First-principles data

## SnNiBr$_6$ [R3]
LDA results
m$_e$*: 1.69 m_0

## GaCrO$_3$ [R32], +2.25% biaxial strain in the (0001) plane
PBE results
m$_e$*: 2.90 m_0

## Cd$_2$SSe [R3m], +0.5% biaxial strain in the (0001) plane
vdW-DF results
m$_e$*: 0.08 m_0

## ZrLi$_2$TeO$_6$ [R3], +1.6% biaxial strain in the (0001) plane
LDA+SOC results
m$_e$*: 0.79 m_0

## Cd$_2$PbS$_3$ [Cc], -2.4% uniaxial strain along [010]
PBEsol results
m$_e$*: 0.65 m_0

## InGa3P4 [P3m1]
TPSS results
m$_e$*: 0.16 m_0

## AlGa3O6 [R3], -2% biaxial strain in the (0001) plane
PBE results
m$_e$*: 0.28 m_0

## HgCdMgSe$_3$ [P3m1]
r2SCAN results
m$_e$*: 0.08 m_0

## NbScLaNaO$_6$ [C2/m], +3% uniaxial strain along [100], other dimensions held
r2SCAN results
remark: doubtful
m$_e$*: 0.91 m_0

## WMo$_3$S$_8$ [Pmm2], -1.6% biaxial strain in the (010) plane
rev-vdW-DF2 results
remark: doubtful
m$_e$*: 0.67 m_0

## chalcopyrite MgSiP$_2$, +1.6% uniaxial strain along [001]
PBE results
m$_e$*: 0.36 m_0

## SnSi$_{11}$ [Cm], -1.5% uniaxial strain along [001]
PBE results
remark: doubtful
m$_e$*: 0.27 m_0